Relaxed structures from a DFT study of interstitial B in SiO2 (P3221)

They can include metastable forms and reference structures, such as a clean host or a free molecule. Learned potentials proposed many of the starting structures, and made any amorphous part.

A periodic cell (BO96Si48, charge +2, net moment 1 μB), relaxed in HSE06:
145
Lattice="-12.2981 4.2602 0 -2.4596 -12.7805 0 7.3788 4.2602 10.8321" pbc="T T T"
Si -6.132 -10.525 0.008
Si -8.534 -6.207 0.045
Si -3.579 -6.224 0.032
Si -6.038 -1.983 0.009
O -12.034 2.693 0.427
O -4.664 -10.318 0.622
O -9.561 -1.765 0.565
O -12.003 -6.004 0.65
O -7.066 -5.992 0.664
O -2.144 -5.963 0.723
O -4.591 -1.787 0.686
O -7.097 2.565 0.652
O -9.58 1.783 1.013
O -2.178 -11.02 1.113
O -7.083 -2.469 1.148
O -9.528 -6.688 1.22
O -4.603 -6.736 1.16
O -2.106 -2.584 1.22
O -11.983 -2.507 1.16
O -4.678 1.703 1.152
Si -11.052 2.113 1.558
Si -8.571 -2.287 1.712
Si -3.626 -10.773 1.774
Si -11.002 -6.481 1.818
Si -6.055 -6.505 1.811
Si -3.572 -2.289 1.836
Si -6.102 2.068 1.805
Si -1.111 -6.491 1.851
O 0.549 -3.519 2.036
O -11.516 -7.877 2.432
O -6.565 -7.89 2.448
O -9.096 -3.633 2.411
O -1.659 0.63 2.439
O -1.645 -7.857 2.495
O -4.095 -3.664 2.484
O -6.764 0.771 2.532
O 1.35 -1.15 2.822
O -3.541 -9.629 2.904
O -8.531 -1.162 2.905
O -10.953 -5.371 3.005
O -5.985 -5.406 2.989
O -3.509 -1.151 2.979
O -5.972 3.154 2.97
O -0.902 -5.407 3.052
Si -0.141 -4.038 3.379
Si -10.022 4.225 3.515
Si -7.477 -8.507 3.618
Si -2.6 -8.529 3.606
Si -9.925 -4.303 3.612
Si -5.026 -4.294 3.634
Si -7.552 -0.1 3.572
Si -2.598 0.025 3.596
O -1.091 -3.025 4.163
O -3.548 1.163 4.22
O -8.444 -7.409 4.282
O -3.527 -7.411 4.295
O -5.962 -3.137 4.267
O 1.353 1.039 4.254
O 1.152 -4.22 4.383
O -8.791 0.817 4.422
O -10.735 -3.148 4.456
O -9.064 3.482 4.606
O -1.666 -9.21 4.729
O -8.943 -4.906 4.729
O -6.646 -0.664 4.747
O -4.101 -4.906 4.8
O -1.672 -0.553 4.785
B -9.911 -0.055 4.803
O -4.092 3.652 4.779
Si -8.47 -6.283 5.424
Si -3.576 -6.286 5.444
Si -6.076 -2.029 5.409
Si -1.189 -1.96 5.38
Si 1.304 2.196 5.38
Si -3.589 2.259 5.403
Si -8.618 2.24 5.462
O -9.592 -1.057 5.662
Si 1.734 -6.634 5.832
O -7.112 2.324 5.935
O 2.788 2.428 5.97
O -7.017 -6.031 6.052
O -2.096 -6.05 6.052
O 0.246 -1.757 6.088
O -4.697 -1.695 6.132
O -2.145 2.475 6.072
O -7.168 -2.563 6.5
O -2.219 -2.521 6.477
O -4.629 1.745 6.532
O -4.561 -6.763 6.628
O 2.668 -2.494 6.597
O 0.327 1.722 6.566
O -7.045 6.067 6.587
O 0.407 -6.511 6.661
Si -6.034 -6.527 7.233
Si -3.621 -2.251 7.21
Si -6.079 1.972 7.163
Si -1.116 2.004 7.222
Si 3.767 1.999 7.173
Si -1.123 -6.456 7.258
Si 1.213 -2.21 7.286
Si -8.413 -2.427 7.455
O -4.158 -3.639 7.809
O -6.615 0.612 7.838
O -1.515 -7.886 7.872
O 0.75 -3.6 7.933
O -1.639 0.645 7.905
O 3.278 0.625 7.854
O -4.137 4.886 7.863
O -8.911 -3.778 8.107
O -6.075 3.163 8.245
O -0.985 3.159 8.341
O 3.746 3.194 8.266
O -6.002 -5.393 8.38
O 3.836 -5.405 8.387
O -1.136 -5.34 8.412
O -3.472 -1.169 8.386
O 1.37 -1.084 8.406
Si -5.065 -4.242 8.994
Si -7.51 0.03 9.042
Si -2.588 0.007 9.036
Si 2.348 0.032 9.038
Si -5.125 4.259 8.969
Si -0.048 4.283 9.001
Si 2.186 -8.563 9.101
Si -0.2 -4.219 9.089
O 1.307 -7.323 9.608
O -5.998 -3.081 9.62
O -3.59 1.113 9.637
O -6.06 5.395 9.635
O -0.976 5.456 9.597
O -1.122 -3.068 9.716
O 3.878 -3.086 9.693
O 1.422 1.18 9.67
O -4.103 -4.826 10.143
O -4.228 3.59 10.126
O 0.718 -4.868 10.244
O -6.579 -0.611 10.173
O -1.67 -0.565 10.235
O 3.286 -0.599 10.184
O 0.84 3.67 10.206
O 5.405 3.553 10.323
Si -6.066 -1.995 10.818
Si -3.658 2.241 10.782
Si 6.159 2.227 10.818
Si -1.126 6.563 10.753

A periodic cell (BO96Si48, charge +1), relaxed in HSE06:
145
Lattice="-12.2981 4.2602 0 -2.4596 -12.7805 0 7.3788 4.2602 10.8321" pbc="T T T"
Si -8.517 -6.324 0.028
Si -6.029 -2.007 0.005
Si -1.124 -2.043 0.016
Si -3.599 -6.359 0.056
Si -11.058 -2.08 0.059
O -9.535 -2.035 0.497
O -4.705 -10.208 0.64
O -11.899 -5.912 0.627
O -7.067 -6.071 0.655
O -2.152 -6.09 0.712
O -4.59 -1.729 0.66
O -11.993 2.516 0.695
O -7.084 2.559 0.66
O -2.196 -10.584 0.848
O -2.148 -2.571 1.14
O -4.663 1.739 1.125
O -9.532 1.775 1.132
O -9.525 -6.807 1.187
O -4.62 -6.837 1.194
O -7.052 -2.486 1.161
O -12.008 -2.494 1.26
Si -3.595 -10.657 1.694
Si -6.074 -6.568 1.834
Si -10.961 -6.493 1.841
Si -8.521 -2.295 1.766
Si -3.574 -2.236 1.804
Si -10.964 2 1.825
Si -6.094 2.004 1.809
Si -1.17 -6.505 1.92
O -1.49 0.679 2.327
O -11.594 -7.835 2.434
O -11.467 0.593 2.434
O -6.635 0.622 2.425
O -6.612 -7.923 2.498
O -8.987 -3.65 2.488
O -4.138 -3.577 2.49
O -1.615 -7.892 2.577
O -8.57 -1.072 2.814
O -3.509 -9.631 2.921
O -5.972 -5.416 2.946
O -3.401 -1.068 2.897
O -10.884 -5.363 2.98
O -1.077 -5.356 3.026
O 1.434 -1.174 3.009
O -6.007 3.098 2.983
Si -2.458 0.086 3.499
Si -5.061 -4.273 3.609
Si -0.092 -4.231 3.633
Si -7.596 -0.004 3.561
Si -7.554 -8.545 3.657
Si -2.608 -8.541 3.675
Si -9.932 -4.245 3.652
Si -9.938 4.237 3.655
O -3.406 1.224 4.125
O -1.011 -3.06 4.231
O -8.493 -7.391 4.273
O -3.573 -7.414 4.287
O -6.054 -3.207 4.279
O -10.827 -3.072 4.291
O -8.473 1.127 4.283
O 1.387 1.069 4.333
O -6.689 -0.733 4.675
O -1.553 -0.53 4.687
O -8.914 3.646 4.739
O -1.732 -9.22 4.839
O -9.031 -4.892 4.811
O -4.111 -4.891 4.755
O 0.833 -4.853 4.797
O -4.174 3.621 4.825
Si -8.544 -6.29 5.448
Si -3.615 -6.267 5.42
Si -6.144 -2.053 5.389
Si -1.098 -1.917 5.358
Si -3.633 2.213 5.386
Si -8.403 2.268 5.447
Si 1.345 -6.228 5.462
Si 1.269 2.188 5.485
O -2.141 -6.043 6.018
O -4.686 -1.77 6.03
O -7.082 -6.064 6.078
O 0.322 -1.704 6.068
O -6.94 2.459 6.052
O -2.199 2.489 6.085
O 2.711 2.461 6.137
O -9.539 -1.717 6.203
O -2.163 -2.389 6.483
O -4.613 1.563 6.485
O 0.309 -6.757 6.572
O -4.6 -6.725 6.608
O -7.098 -2.547 6.596
O 2.796 -2.401 6.58
O 0.241 1.687 6.632
O -7.097 6.023 6.608
Si -3.625 -2.29 7.113
Si -6.065 -6.519 7.236
Si -1.15 -6.512 7.195
Si 1.335 -2.23 7.204
Si -1.199 2.043 7.249
Si -8.539 -2.376 7.281
Si -6.013 1.782 7.329
Si 3.747 1.951 7.263
O -7.157 0.537 7.459
O -9.096 -3.775 7.828
O -4.067 -3.684 7.778
O 0.808 -3.626 7.83
O -1.646 -7.884 7.868
O 3.26 0.552 7.885
O -4.076 4.88 7.905
O -1.796 0.735 8.011
O -1.113 -5.354 8.315
O -3.579 -1.191 8.336
O -6.056 3.153 8.267
O -6.007 -5.36 8.37
O 1.346 -1.159 8.415
O -1.094 3.181 8.373
O 3.796 3.038 8.456
O 3.921 -5.691 8.618
Si -7.628 -0.047 8.846
Si 2.294 -8.597 9.046
Si -5.005 -4.258 8.962
Si -0.151 -4.249 8.97
Si -2.607 -0.136 9.041
Si 2.338 -0.065 9.049
Si -5.082 4.204 8.962
Si -0.117 4.279 9.025
B -5.174 0.618 9.099
O -1.082 -3.11 9.641
O -5.859 -3.016 9.578
O 1.399 -7.417 9.673
O -6.068 -0.389 9.707
O 1.445 1.08 9.738
O -5.926 5.334 9.722
O -1.038 5.418 9.684
O 3.918 -3.329 9.835
O -3.878 0.796 9.797
O 0.747 -4.91 10.127
O -4.135 3.435 10.056
O -4.115 -4.859 10.156
O 3.286 -0.768 10.154
O -1.715 -0.672 10.235
O 0.809 3.605 10.156
O 5.725 3.586 10.186
Si -5.89 -1.88 10.69
Si 1.255 -6.277 10.803
Si -1.137 6.547 10.826

A periodic cell (BO96Si48, net moment 1 μB), relaxed in HSE06:
145
Lattice="-12.2981 4.2602 0 -2.4596 -12.7805 0 7.3788 4.2602 10.8321" pbc="T T T"
Si -6.138 -10.529 0.02
Si -8.528 -6.225 0.022
Si -1.31 -2.092 0.035
Si -3.535 -6.17 0.057
O -9.582 -1.715 0.48
O -12.113 2.632 0.45
O -11.956 -6.027 0.646
O -7.063 -5.982 0.641
O -4.676 -10.319 0.652
O -4.641 -1.821 0.746
O -7.134 2.514 0.701
O -2.142 -5.876 0.815
O -7.14 -2.571 0.995
O -9.635 1.744 0.962
O -2.159 -10.97 1.116
O -9.497 -6.747 1.198
O -4.597 -6.68 1.155
O -11.993 -2.448 1.165
O -4.682 1.719 1.179
O -2.162 -2.71 1.267
Si -8.597 -2.303 1.612
Si -11.089 2.075 1.555
Si -3.608 -10.748 1.777
Si -10.967 -6.53 1.807
Si -6.055 -6.485 1.798
Si -6.104 2.057 1.843
Si -1.095 -6.445 1.912
Si -3.606 -2.308 1.885
O 0.543 -3.551 2.081
O -9.193 -3.628 2.276
O -11.491 -7.939 2.389
O -6.545 -7.887 2.417
O -1.635 -7.829 2.516
O -1.602 0.656 2.477
O -4.179 -3.62 2.603
O -6.705 0.772 2.617
O -8.448 -1.158 2.751
O 1.337 -1.149 2.788
O -3.541 -9.591 2.895
O -10.932 -5.448 2.993
O -6.018 -5.412 2.997
O -3.471 -1.119 2.964
O -5.97 3.186 2.966
O -0.889 -5.395 3.135
Si -9.984 -4.262 3.55
Si -0.139 -4.016 3.461
Si -10 4.194 3.488
Si -7.455 -8.488 3.601
Si -2.59 -8.513 3.617
Si -7.554 -0.147 3.581
Si -2.572 0.047 3.605
Si -5.115 -4.297 3.721
O -1.145 -2.977 4.156
O 1.411 1.032 4.237
O -3.535 1.181 4.216
O -8.398 -7.393 4.28
O -3.524 -7.411 4.318
O -10.849 -3.182 4.342
O -6.093 -3.216 4.396
O -8.797 0.775 4.37
O -8.854 -4.88 4.528
O 1.109 -4.018 4.496
O -9.055 3.429 4.564
O -1.68 -9.238 4.728
B -9.954 -0.164 4.74
O -4.16 -4.932 4.849
O -6.675 -0.727 4.76
O -1.671 -0.52 4.818
O -4.055 3.667 4.751
Si -8.441 -6.188 5.346
O -9.568 -1.266 5.29
Si -1.204 -1.942 5.4
Si -8.62 2.16 5.398
Si 1.318 2.179 5.374
Si -3.582 2.277 5.398
Si -3.591 -6.297 5.483
Si -6.22 -2.084 5.537
Si 1.887 -6.932 5.924
O -7.111 2.262 5.881
O -6.997 -5.956 6.022
O 2.766 2.443 6.008
O -2.133 -6.034 6.09
O -4.763 -1.747 6.14
O 0.221 -1.743 6.127
O -2.144 2.485 6.08
O 0.415 -6.447 6.514
O -2.254 -2.5 6.476
O 0.311 1.665 6.522
O -4.629 1.781 6.524
O -7.02 6.168 6.505
O -4.595 -6.808 6.641
O 2.685 -2.501 6.572
O -7.252 -2.51 6.671
Si -6.099 1.963 7.135
Si -6.065 -6.498 7.221
Si -1.024 -6.447 7.19
Si -3.666 -2.254 7.202
Si -1.103 2.001 7.214
Si 3.824 2.078 7.163
Si 1.25 -2.204 7.273
Si -8.683 -2.384 7.503
O -1.457 -7.868 7.847
O -4.138 -3.65 7.834
O 3.396 0.663 7.832
O -4.226 4.931 7.832
O -6.58 0.618 7.854
O -1.656 0.67 7.928
O 0.802 -3.568 7.969
O -6.132 3.188 8.185
O -0.919 3.169 8.307
O 3.831 3.223 8.29
O -5.988 -5.402 8.398
O -1.079 -5.349 8.383
O -3.503 -1.152 8.362
O 1.459 -1.047 8.36
O 3.577 -7.981 8.461
O 3.859 -5.372 8.544
Si -5.196 4.275 8.932
Si -5.061 -4.243 9.011
Si -2.618 0.005 9.035
Si 2.44 0.066 8.989
Si 0.015 4.303 8.968
Si -0.166 -4.23 9.075
Si -7.466 0.027 9.078
Si 2.256 -8.54 9.173
O -3.628 1.099 9.646
O 1.505 1.228 9.581
O -6.136 5.381 9.64
O -0.943 5.447 9.581
O 1.278 -7.346 9.655
O -5.957 -3.084 9.664
O -1.105 -3.077 9.689
O 3.995 -3.025 9.741
O -4.089 -4.848 10.147
O -4.282 3.586 10.066
O -6.465 -0.551 10.205
O -1.697 -0.592 10.218
O 3.329 -0.552 10.183
O 0.87 3.679 10.194
O 0.717 -4.864 10.267
O 5.243 3.475 10.478
Si -6.029 -1.968 10.82
Si -3.693 2.263 10.757
Si 1.345 2.263 10.799
Si -1.137 6.532 10.75

A periodic cell (BO96Si48, charge +1), relaxed in HSE06:
145
Lattice="-12.2981 4.2602 0 -2.4596 -12.7805 0 7.3788 4.2602 10.8321" pbc="T T T"
Si -8.545 -6.252 0.019
Si -10.992 -1.954 0.008
Si -6.061 -2.03 0.045
Si -8.534 2.26 0.013
Si -1.258 -2.029 0.088
O -2.181 -6.083 0.516
O -4.635 -10.272 0.649
O -12.101 2.753 0.568
O -11.998 -5.994 0.651
O -7.091 -6.017 0.668
O -4.597 -1.852 0.693
O -9.545 -1.702 0.67
O -7.12 2.425 0.75
O -2.168 -11.019 1.121
O -4.624 -6.749 1.142
O -4.633 1.696 1.096
O -9.649 1.837 1.101
O -9.547 -6.777 1.169
O -7.088 -2.502 1.196
O -12.007 -2.42 1.18
O -2.116 -2.67 1.311
Si -1.211 -6.509 1.723
Si -11.095 2.175 1.681
Si -3.61 -10.765 1.79
Si -11.007 -6.537 1.795
Si -6.073 -6.533 1.808
Si -8.547 -2.246 1.814
Si -6.043 1.925 1.841
Si -3.6 -2.301 1.88
O 0.502 -3.469 2.159
O -11.552 -7.916 2.42
O -6.568 -7.934 2.422
O -1.663 -7.866 2.443
O -9.106 -3.629 2.418
O -4.145 -3.656 2.542
O -6.512 0.544 2.539
O -1.662 0.648 2.463
O -1.268 -5.318 2.842
O -3.519 -9.641 2.941
O -10.939 -5.433 2.97
O -5.995 -5.445 2.999
O -8.472 -1.153 3.004
O -3.499 -1.129 2.984
O 1.319 -1.121 2.962
O -5.917 3.044 2.992
Si -0.515 -3.987 3.273
Si -7.467 -8.561 3.603
Si -2.589 -8.512 3.598
Si -9.963 -4.323 3.581
Si -2.598 0.044 3.624
Si -10.005 4.26 3.602
Si -5.08 -4.308 3.675
Si -7.494 -0.055 3.67
O -1.396 -2.964 4.122
O -8.423 -7.436 4.24
O -3.521 -7.382 4.256
O -10.892 -3.196 4.318
O -6.019 -3.175 4.329
O -8.436 1.109 4.274
O 1.371 1.129 4.273
O -3.553 1.162 4.27
B 0.841 -4.501 4.6
O -1.65 -9.137 4.75
O -8.99 -4.946 4.693
O -9.06 3.611 4.733
O -4.133 -4.913 4.832
O -1.642 -0.508 4.818
O -4.057 3.663 4.779
O -6.669 -0.72 4.889
Si -8.477 -6.308 5.383
Si -3.593 -6.298 5.443
O 1.617 -5.043 5.38
Si -1.199 -1.939 5.38
Si -8.502 2.262 5.406
Si -3.583 2.277 5.44
Si 1.321 2.27 5.412
Si -6.004 -2.06 5.489
Si 1.548 -6.719 5.721
O 0.345 -1.987 5.867
O -7.035 -6.029 6.045
O -4.511 -1.745 6.007
O 2.795 2.52 6.009
O -2.12 -6.057 6.071
O -7.058 2.528 6.051
O -2.125 2.486 6.086
O -9.336 -2.648 6.352
O -7.044 6.008 6.536
O -4.584 -6.818 6.601
O 2.784 -2.494 6.565
O -2.084 -2.427 6.623
O -4.602 1.811 6.599
O 0.34 1.792 6.6
O 0.293 -6.867 6.655
O -6.803 -2.623 6.78
Si -6.039 -6.515 7.223
Si -3.565 -2.214 7.232
Si 1.313 -2.237 7.162
Si -6.062 2.048 7.23
Si -1.122 1.998 7.25
Si 3.815 2.073 7.175
Si -1.166 -6.541 7.277
Si -8.224 -2.549 7.511
O -1.687 -7.897 7.938
O -4.057 -3.607 7.858
O 0.814 -3.568 7.913
O -1.637 0.617 7.895
O -6.582 0.671 7.876
O 3.277 0.759 7.92
O -4.153 4.925 7.892
O 1.326 -0.99 8.175
O 3.944 3.315 8.191
O 3.908 -5.429 8.311
O -5.919 -5.378 8.356
O -1.04 -5.366 8.363
O -3.546 -1.093 8.387
O -1.061 3.095 8.431
O -6.024 3.175 8.383
O -8.564 -3.794 8.458
Si -4.989 -4.243 9.009
Si -0.139 -4.216 9.045
Si -7.512 -0.005 9
Si 2.284 0.047 8.967
Si -5.087 4.302 9.043
Si -2.597 0.028 9.051
Si -0.141 4.231 9.094
Si 2.348 -8.519 9.155
O 1.426 -7.267 9.572
O 3.762 -3.2 9.633
O -5.928 -3.112 9.667
O -1.097 -3.089 9.67
O 1.35 1.131 9.698
O -3.525 1.177 9.694
O -6.02 5.437 9.716
O -1.086 5.362 9.731
O 3.178 -0.696 10.08
O -4.039 -4.872 10.154
O 0.761 -4.84 10.225
O -6.581 -0.618 10.164
O -1.691 -0.607 10.224
O 0.823 3.626 10.24
O -4.145 3.675 10.19
O 5.257 3.499 10.483
Si 1.298 -6.237 10.815
Si -6.059 -1.993 10.818
Si 3.712 -2.048 10.758

A periodic cell (BO96Si48, charge -1), relaxed in HSE06:
145
Lattice="-12.2981 4.2602 0 -2.4596 -12.7805 0 7.3788 4.2602 10.8321" pbc="T T T"
Si -3.586 -6.256 0.001
Si -11.002 -1.971 0.006
Si -8.502 2.18 0.016
Si -1.244 -2.142 0.149
O -4.604 -10.239 0.626
O -7.072 -6.033 0.618
O -11.98 -5.949 0.616
O -4.606 -1.963 0.571
O -9.529 -1.716 0.607
O -2.171 -5.93 0.722
O -7.069 2.37 0.713
O -12.076 2.493 0.692
O -2.147 -10.985 1.125
O -7.089 -2.542 1.11
O -4.576 1.707 1.134
O -9.584 1.794 1.14
O -9.524 -6.688 1.18
O -4.606 -6.709 1.173
O -11.996 -2.376 1.204
O -2.178 -2.78 1.294
Si -3.593 -10.723 1.784
Si -10.994 -6.461 1.78
Si -6.075 -6.519 1.786
Si -3.643 -2.335 1.815
Si -8.527 -2.24 1.757
Si -6.007 1.923 1.837
Si -11.018 2.04 1.825
Si -1.137 -6.375 1.892
O -11.529 -7.85 2.376
O -6.557 -7.921 2.418
O -9.088 -3.61 2.388
O -1.616 -7.792 2.501
O 0.764 -3.578 2.493
O -6.449 0.542 2.54
O -1.677 0.71 2.469
O -4.236 -3.616 2.572
O -3.567 -1.07 2.816
O -3.489 -9.58 2.911
O -8.422 -1.125 2.916
O -10.965 -5.352 2.95
O -6.073 -5.421 2.974
O 1.389 -1.072 2.952
O -5.935 3.084 2.951
O -1.039 -5.298 3.092
Si -2.709 0.083 3.541
Si -7.487 -8.534 3.585
Si -2.566 -8.465 3.609
Si -9.976 -4.247 3.568
Si -7.497 -0.022 3.635
Si -9.941 4.307 3.581
Si -5.179 -4.285 3.677
Si -0.192 -4.044 3.749
O -1.246 -2.849 4.13
O -3.686 1.224 4.141
O -8.436 -7.398 4.201
O -8.391 1.192 4.189
O -3.527 -7.349 4.254
O -6.135 -3.17 4.336
O -10.852 -3.097 4.282
O 1.456 1.188 4.265
O -9.008 -4.923 4.656
O -8.927 3.692 4.663
O -1.671 -9.121 4.776
O -4.261 -4.909 4.842
O -1.897 -0.458 4.812
O -4.112 3.684 4.79
O -6.721 -0.699 4.882
B 1.088 -3.984 5.348
Si -8.528 -6.283 5.356
Si -3.669 -6.276 5.442
Si -1.231 -1.81 5.383
Si -8.426 2.324 5.357
Si -3.627 2.266 5.379
Si 1.326 2.291 5.432
O 1.942 -5.027 5.532
Si -6.11 -2.053 5.499
Si 1.543 -6.574 5.687
O -6.933 2.544 5.938
O -4.62 -1.772 6.031
O 0.173 -1.427 6.034
O -2.138 2.442 5.962
O -7.1 -6.006 6.055
O -2.259 -5.965 6.136
O 2.754 2.59 6.11
O 0.174 -6.754 6.486
O -9.541 -2.902 6.533
O -7.097 5.995 6.483
O -4.672 -6.871 6.554
O -2.165 -2.444 6.553
O 2.937 -2.338 6.572
O -4.567 1.774 6.599
O 0.304 1.768 6.562
O -6.952 -2.595 6.764
Si 1.273 -2.441 6.813
Si -6.102 -6.54 7.206
Si -1.213 -6.502 7.238
Si -3.61 -2.241 7.205
Si -6.054 2.019 7.182
Si -1.169 1.977 7.168
Si 3.798 2.041 7.216
Si -8.353 -2.556 7.545
O -4.098 -3.634 7.849
O -6.632 0.65 7.795
O -1.732 0.637 7.847
O -1.713 -7.898 7.86
O 0.752 -3.61 7.899
O 3.251 0.701 7.885
O -4.224 4.895 7.853
O 1.424 -1.253 8.132
O 3.808 -5.391 8.294
O -1.124 3.112 8.315
O 4.041 3.215 8.296
O -5.93 -5.434 8.362
O -1.081 -5.422 8.418
O -3.583 -1.123 8.373
O -6.035 3.111 8.374
O -8.501 -3.761 8.602
Si 2.269 -0.151 8.873
Si -4.974 -4.317 9.013
Si -0.155 -4.239 9.027
Si -7.522 -0.02 8.963
Si -2.634 0.007 9.021
Si -0.139 4.179 9.006
Si -5.118 4.259 9.028
Si 2.415 -8.575 9.24
O 1.444 -7.348 9.636
O 1.311 0.939 9.628
O -5.893 -3.229 9.746
O -1.143 -3.158 9.708
O -3.565 1.125 9.721
O -6.043 5.389 9.71
O 3.92 -3.197 9.766
O -1.059 5.262 9.756
O -6.532 -0.717 10.026
O -3.993 -4.974 10.109
O 3.248 -0.707 10.06
O 0.85 3.479 10.068
O 0.759 -4.876 10.207
O -1.672 -0.623 10.15
O -4.141 3.648 10.151
O 5.367 3.464 10.57
Si 1.314 2.088 10.746
Si 1.323 -6.245 10.813
Si -6.032 -2.026 10.798
Si -1.154 -1.994 10.813

A periodic cell (BO96Si48, net moment 1 μB), relaxed in HSE06:
145
Lattice="-12.2981 4.2602 0 -2.4596 -12.7805 0 7.3788 4.2602 10.8321" pbc="T T T"
Si -13.425 -6.27 0
Si -11.012 -2.05 -0.001
O -9.501 -1.892 0.543
O -6.922 2.548 0.515
O -4.544 -10.25 0.588
O -11.978 -5.998 0.646
O -7.085 -5.996 0.623
O -2.175 -6.042 0.606
O -4.619 -1.847 0.596
O -11.965 2.555 0.552
O -4.63 -6.75 1.121
O -7.071 -2.664 1.087
O -12.054 -2.584 1.116
O -2.122 -2.457 1.141
O -9.408 2.141 1.149
O -2.124 -11.014 1.173
O -9.529 -6.739 1.164
O -4.514 1.817 1.17
Si -8.502 -2.308 1.743
Si -5.994 2.066 1.746
Si -10.91 2.204 1.714
Si -3.596 -10.783 1.782
Si -1.202 -6.592 1.771
Si -10.978 -6.483 1.814
Si -6.071 -6.483 1.78
Si -3.596 -2.267 1.769
O -1.733 -7.978 2.391
O -6.576 -7.857 2.442
O -4.056 -3.65 2.449
O -1.689 0.61 2.382
O -6.531 0.696 2.379
O -11.499 -7.85 2.478
O -9.067 -3.613 2.487
O -10.755 -0.707 2.481
B -11.254 0.436 2.491
O -8.266 -1.157 2.836
O -5.975 -5.362 2.934
O -3.575 -1.116 2.9
O 1.297 -0.989 2.917
O -5.997 3.184 2.907
O -3.568 -9.71 2.987
O -1.233 -5.515 2.986
O -10.917 -5.373 2.978
Si -7.452 0.031 3.517
Si -7.516 -8.483 3.588
Si -2.641 -8.546 3.6
Si -5.018 -4.252 3.597
Si -9.996 -4.234 3.639
Si -2.619 0.002 3.551
Si -9.997 4.32 3.618
Si -0.387 -4.413 3.794
O -3.568 -7.393 4.231
O -8.445 -7.346 4.246
O -5.936 -3.091 4.227
O -8.442 1.134 4.161
O -3.526 1.149 4.22
O -1.33 -3.22 4.322
O -10.966 -3.136 4.305
O 1.381 1.182 4.298
O -6.543 -0.563 4.705
O -1.682 -0.648 4.694
O -9.089 3.606 4.74
O -4.139 3.643 4.74
O -1.699 -9.114 4.78
O -9.043 -4.853 4.786
O -4.115 -4.902 4.767
O 0.451 -5.001 5.037
Si -3.614 -6.291 5.409
Si -8.526 -6.24 5.416
Si -6.062 -1.95 5.357
Si -1.223 -2.015 5.4
Si -8.548 2.22 5.353
Si -3.624 2.261 5.383
Si 1.283 2.301 5.45
Si 1.208 -6.343 5.514
O 0.278 -1.842 5.954
O -4.625 -1.66 6.021
O -7.116 2.476 6.041
O -2.154 -6.096 6.067
O -7.081 -6.023 6.087
O -9.622 -1.737 6.077
O -2.184 2.508 6.058
O 2.737 2.548 6.087
O 2.726 -2.584 6.476
O -7.115 -2.448 6.476
O -4.646 1.757 6.523
O -4.623 -6.777 6.569
O -2.179 -2.4 6.634
O 0.27 1.799 6.601
O -7.09 6.035 6.551
O 0.286 -6.949 6.692
Si 1.284 -2.303 7.132
Si -6.068 -6.536 7.232
Si -8.551 -2.247 7.172
Si -3.668 -2.197 7.196
Si -6.089 1.995 7.191
Si -1.199 2.002 7.23
Si 3.763 2.016 7.209
Si -1.179 -6.587 7.263
O -4.247 -3.597 7.722
O -9.045 -3.642 7.811
O 0.754 -3.648 7.831
O -6.592 0.615 7.846
O -1.724 0.605 7.836
O 3.265 0.612 7.813
O -1.752 -7.931 7.923
O -4.114 4.862 7.883
O 1.384 -1.151 8.255
O -5.978 -5.427 8.401
O -1.086 -5.422 8.376
O 3.85 -5.42 8.355
O -3.618 -1.143 8.409
O -5.997 3.115 8.351
O -1.158 3.097 8.415
O 3.846 3.117 8.383
Si 2.314 -0.032 8.941
Si 2.326 -8.508 8.987
Si -0.152 -4.27 9.008
Si -5.037 -4.249 8.961
Si -7.514 -0.024 9.003
Si -2.649 -0.007 9.012
Si -5.061 4.236 9.029
Si -0.206 4.211 9.081
O 3.833 -3.16 9.649
O -3.596 1.129 9.634
O 1.378 1.106 9.582
O 1.411 -7.365 9.652
O -5.958 -3.163 9.708
O -1.079 -3.136 9.675
O -5.995 5.387 9.662
O -1.107 5.361 9.759
O -3.927 -4.818 9.979
O 0.824 -4.869 10.145
O 3.233 -0.661 10.107
O 5.729 3.653 10.135
O -6.577 -0.653 10.152
O -1.698 -0.634 10.155
O -4.157 3.61 10.214
O 0.745 3.564 10.209
Si 1.37 -6.232 10.798
Si -1.16 -1.999 10.816
Si 3.754 -2.023 10.785
Si 1.301 2.169 10.79
Si 6.24 2.28 10.786
Si -1.025 6.629 10.751
